Calculated properties

crystal & system & theory & average length of the stretching bonds [Å] & Cartesian interatomic force constant along the bond [eV/Å²] \\
\hline
(101)-oriented alpha-cristobalite SiO2 with 4.9 Q3 Si-OH surface sites per nm² & band of the O-C stretch of CH3 bonded to O (the 2nd highest in wavenumber of 3 such; one mode per cell) at the reacting site before the step O-Hf(OMe)3* → O-HfH(OMe)2* + H2C=O (earlier: Hf(OMe)4 monomer binds at O-H and loses OMe as MeOH), 1.6 nm² surface cell & r2SCAN+rVV10 & 1.415 & 21.3 \\